Simulation summary

* initially bare (10$\bar{1}$0) surface of AlN after replacing 1.1 N per nm² with 3 Br each, removal of one surface atom as AlBr3(g), lateral cell area of 0.93 nm²: HSE06//r2SCAN+rVV10 (remark: not checked against measurements; an upper bound) lowest-energy removal cost among the sites examined, any ligands taken off the surface 6.36 eV
* initially bare TiN(100), after replacing 2.8 N per nm² by 2 O each, removal of one surface atom as NO(g), 0.71 nm² cell: rev-vdW-DF2//r2SCAN+rVV10 (remark: not checked against measurements; a rebuilt layer, which a real surface needn't reach; an upper bound) lowest-energy removal cost among the sites examined, any ligands taken off the surface 7.60 eV
* Cl adsorbed on clean Mo(100), coverage 10.1 nm⁻², removal of one surface atom as MoCl5(g), lateral cell area of 0.79 nm²: r2SCAN+rVV10 (remark: not checked against measurements; an upper bound; r2SCAN+rVV10's magnetism here may be an artefact) lowest-energy removal cost among the sites examined, any ligands taken off the surface 9.16 eV
* HBr-treated Al$_2$O$_3$(0001) (alpha phase, bare before treatment, 5.1 molecules adsorbed per nm²), removal of one surface atom as AlBr3(g), lateral cell area of 1.37 nm²: HSE06//r2SCAN+rVV10 (remark: not checked against measurements; an upper bound) lowest-energy removal cost among the sites examined, any ligands taken off the surface 5.47 eV
* hydroxylated wurtzite ZnO(0001) with 5.6 bridging OH per nm², plus 1.8 HF per nm² adsorbed on it, removal of one surface atom as ZnF2(g), lateral cell area of 1.08 nm²: rev-vdW-DF2//r2SCAN+rVV10 (remark: not checked against measurements; a rebuilt layer, which a real surface needn't reach; an upper bound; the polar slab has an unscreened field) lowest-energy removal cost among the sites examined, any ligands taken off the surface 4.24 eV
* initially bare anatase TiO2(101), after adsorbing 2.6 HBr per nm², removal of one surface atom as H2O(g), 1.16 nm² cell: RPBE//r2SCAN+rVV10 (remark: not checked against measurements; an upper bound) lowest-energy removal cost among the sites examined, any ligands taken off the surface 0.60 eV
* restructured bare (001) surface of monoclinic HfO$_2$ following uptake of 11.4 HF per nm², removal of one surface atom as HfF4(g), lateral cell area of 1.05 nm²: RPBE//r2SCAN+rVV10 (remark: not checked against measurements; a rebuilt layer, which a real surface needn't reach; an upper bound) lowest-energy removal cost among the sites examined, any ligands taken off the surface 1.11 eV
* F adsorbed on clean Cu(111), coverage 4.6 nm⁻², removal of one surface atom as CuF(g), lateral cell area of 0.66 nm²: RPBE//r2SCAN+rVV10 (remark: not checked against measurements; an upper bound) lowest-energy removal cost among the sites examined, any ligands taken off the surface 2.74 eV
* Si0.5Ge0.5(100)-(2×1), with one Cl on each dimer atom, after adsorbing 0.8 O per nm², removal of one surface atom as SiO(g), 1.23 nm² cell: r2SCAN+rVV10 (remark: not checked against measurements; a rebuilt layer, which a real surface needn't reach; an upper bound; one random arrangement of the alloy) lowest-energy removal cost among the sites examined, any ligands taken off the surface 4.91 eV
* initially bare Pt(111), after adsorbing 5.0 Br per nm², removal of one surface atom as PtBr2(g), 0.80 nm² cell: r2SCAN+rVV10 (remark: not checked against measurements; an upper bound) lowest-energy removal cost among the sites examined, any ligands taken off the surface 5.34 eV
* 4H-SiC(0001), with one H on each top Si atom, after adsorbing 1.0 O per nm², removal of one surface atom as SiO(g), lateral cell area of 0.98 nm²: r2SCAN+rVV10 (remark: not checked against measurements; an upper bound; on the hexagonally stacked one of this polytype's two terraces) lowest-energy removal cost among the sites examined, any ligands taken off the surface 6.90 eV
* fluorinated bixbyite In2O3(111), with 3.4 bridging F per nm², after adsorbing 4.5 HF per nm², removal of one surface atom as InF3(g), 1.78 nm² cell: rev-vdW-DF2//r2SCAN+rVV10 (remark: not checked against measurements; a rebuilt layer, which a real surface needn't reach; an upper bound) lowest-energy removal cost among the sites examined, any ligands taken off the surface 3.69 eV
* rearranged form of amorphous InGaZnO4 with OH, after adsorbing 6.9 HF per nm², removal of one surface atom as H2O(g), 1.16 nm² cell: r2SCAN+rVV10 (remark: not checked against measurements; a rebuilt layer, which a real surface needn't reach; an upper bound; one patch of a glass that a learned potential made) lowest-energy removal cost among the sites examined, any ligands taken off the surface 1.01 eV
* silicon (110) surface, fully hydrogen-terminated with one H per top Si atom, after adsorbing 1.6 H per nm², removal of one surface atom as SiH4(g), lateral cell area of 1.25 nm²: r2SCAN+rVV10 (remark: not checked against measurements; a rebuilt layer, which a real surface needn't reach; an upper bound) lowest-energy removal cost among the sites examined, any ligands taken off the surface 2.53 eV
* initially bare Al(111), after adsorbing 21.8 O per nm², removal of one surface atom as AlO(g), 0.83 nm² cell: rev-vdW-DF2//r2SCAN+rVV10 (remark: not checked against measurements; a rebuilt layer, which a real surface needn't reach; an upper bound) lowest-energy removal cost among the sites examined, any ligands taken off the surface 7.59 eV
* fluorinated monoclinic ZrO$_2$(001), with 7.5 bridging F per nm², after adsorbing 3.7 HF per nm², removal of one surface atom as H2O(g), lateral cell area of 1.07 nm²: rev-vdW-DF2//r2SCAN+rVV10 (remark: not checked against measurements; an upper bound) lowest-energy removal cost among the sites examined, any ligands taken off the surface 1.96 eV